Simulation summary

Task: estimate the HSE12 result for a neutral S interstitial in W2VReS8 in Pmm2 (24-atom simulation cell) (remark: doubtful: the cells may differ in a second way, such as a distortion that only some of them made, so their differences needn't come from the stated change).
Answer: calculated largest gap near EF 0.507 eV and calculated highest occupied to lowest unoccupied eigenvalue gap 0.507 eV

Task: estimate the HSE06 result for a neutral Te-site vacancy (site 1 of 3) in a sheet of WMoSeTe3 (36-atom simulation cell).
Answer: calculated largest gap near EF 1.411 eV and calculated highest occupied to lowest unoccupied eigenvalue gap 1.411 eV